compound; symmetry; method; alloy formation enthalpy from the C2 parent compounds GeSi₃O₈ and SnSi₃O₈ [meV/atom]
GeO₁₆Si₆Sn; No. 5; r2SCAN meta-GGA; 1.114